DFT results

r2SCAN meta-GGA gives MgCd5ZnTe7 (#160) (+1% uniaxial deformation along [11-20]) a V/N of 34.2 A^3/atom.
HSE12 predicts that Na4ZnAs2 (R-3m) has a calculated energy gap of 1.41 eV.
r2SCAN meta-GGA gives V5Mn4Cu (#123) (at 9 GPa) a V/N of 11.4 A^3/atom.
MACE-MPA-0 (machine-learned potential) predicts that ordered Nb0.375Ta0.625 (#123) has a V/N of 18.3 A^3/atom.